Simulation summary

## Pd2Ge [P31m], Li substituting for Pd (11-fold site), 1 in 18
r2SCAN results
a-axis length: 6.704 angstrom
length of lattice vector c: 3.469 angstrom
mean dopant–neighbour distance over the 11 closest atoms: 2.826 angstrom
ΔV_atom/V_atom: 0.059 %

## t-lanthanum niobate
HSE06 results
a-axis length: 5.394 angstrom
length of lattice vector c: 11.63 angstrom
ρ_calc: 5.805 g/cm³
avg. NN distance rNN: 1.963 angstrom
min. internuclear distance: 1.855 angstrom
lab value: LaNbO4 (monoclinic, C2/c): density 5.906 g/cm³ (powder, X-ray density, XRD unit cell)

## Pd3Cu5 [Cmmm, No. 65]
r2SCAN results
a-axis length: 7.028 angstrom
lattice constant b: 7.664 angstrom
length of lattice vector c: 3.833 angstrom
ρ_calc: 10.25 g/cm³
avg. NN distance rNN: 2.574 angstrom
mean Cu–neighbor distance (12 nearest neighbors): 2.634 angstrom

## Fe4ZnGa [C2/m, No. 12]
PBEsol results
a-axis length: 8.580 angstrom
lattice constant b: 4.031 angstrom
length of lattice vector c: 4.993 angstrom
ρ_calc: 8.475 g/cm³
avg. NN distance rNN: 2.445 angstrom
angle between the a and c axes of the conventional cell: 125.6 deg